Simulation summary

At the r2SCAN level, an O atom (bonded to 1 In and 2 Ga; 3.54 Å from the defect) at interstitial H (charge +1; as a hydroxyl; nearest metals Zn at 2.5 Å, Ga at 2.5 Å, In at 2.6 Å, In at 3.4 Å and In at 3.4 Å) in amorphous InGaZnO4 (a-InGaZnO4) (remark: not checked against measurements; a learned potential made the glass; without the cell's charged background, about 0.2 eV higher per unit of positive charge; with the core hole its sign may differ) shows an initial-state O 1s binding-energy shift (relative to its element's mean in the defect-free film) of 0.03 eV and an initial-state O 1s binding-energy shift (relative to the same atom without the defect) of 0.26 eV.